DFT results

Formula	Space group	Case	Method	Remark	Electron work function [eV]
Hg₂La	-	film with its surfaces parallel to the (112̄0) planes, thickness ≈ 8 Å	DFT-PBEsol	-	3.9
BaCu2Si	Pmmn	(100) surface, 8.3 Å film	r²SCAN+SOC	-	2.9
tetragonal Al₂Pd₅Y	I4/mmm, No. 139	(100) face, slab thickness = 8.2 Å	DFT-PBEsol	-	4.3
monoclinic Ag₃Au₄Sn₂	C2/m, No. 12	(100) face, slab thickness = 17.5 Å	DFT (LDA)	-	4.6
orthorhombic NbW₂	Cmmm, No. 65	(010) face, slab thickness = 13.5 Å	DFT-r2SCAN	-	4.6
orthorhombic MoNb₂W₂	Fmm2, No. 42	(010) face, slab thickness = 4.5 Å	HISS	-	4.6
monoclinic CrMo₈W₂	C2/m, No. 12	(100) face, slab thickness = 15.3 Å	DFT-HSE06	-	4.2
cubic Mn₃Pt	Pm3̄m, No. 221	(311) face, slab thickness = 4.3 Å	DFT-PBEsol	doubtful	4.4
monoclinic Hf₂S₈SnV	P2/m, No. 10	free-standing 2D crystal, 2-layer	vdW-DF-C09	-	6.0
monoclinic C₂Nb₂Ti	C2/c, No. 15	(110) face, slab thickness = 8.9 Å	DFT-PBEsol	-	3.6
cubic BMn₂Rh₆	Fm3̄m, No. 225	(111) face, slab thickness = 4.5 Å	DFT-PBEsol	-	5.1
tetragonal Au₃Hf₂Rh	P4mm, No. 99	(110) face, slab thickness = 7.4 Å	DFT-HSE06	-	4.6
tetragonal AsBaSc	P4/nmm, No. 129	(101) face, slab thickness = 7.9 Å	BEEF-vdW	-	2.6
CuFeSb	P4/nmm	(100) surface, 5.8 Å film	DFT-r2SCAN	-	4.5
LaYAu4	-	(101) film, about 10 Å thick, with Ag for the outermost Au	TASK	-	3.6
Ir₃Mg₂Sb	-	film with its surfaces parallel to the (101̄0) planes, ~8 Å thick, indexed on the ordered crystal's axes, outermost Mg replaced by In	HSEsol	doubtful	4.5
ScGe2	Cmcm	(001) surface, 9.4 Å film	r²SCAN+SOC	-	4.1
tetragonal Ag₄As₂Ba	P4₂/mnm, No. 136	(001) face, slab thickness = 10.7 Å	DFT-PBEsol	-	3.9
tetragonal Hf₃RuZn₂	P4/mmm, No. 123	(110) face, slab thickness = 4.6 Å	DFT-PBEsol	-	4.2
cubic InPdPtSc	F4̄3m, No. 216	(110) face, slab thickness = 4.6 Å	DFT-HSE06	-	3.8
monoclinic Ni₃Si₄	C2/m, No. 12	(001) face, slab thickness = 13.5 Å	DFT-r2SCAN	-	4.5
orthorhombic In₆Mg₅Sr	Cmmm, No. 65	(010) face, slab thickness = 21.2 Å	DFT-PBEsol	-	3.8
La6RhCo2	P-31m	(11-20) surface, 3.5 Å film	HISS	-	2.8
hexagonal Ag₃CuIn₃	P6₃/mmc, No. 194	(101̄1) face, slab thickness = 7.6 Å	rev-vdW-DF2	-	4.2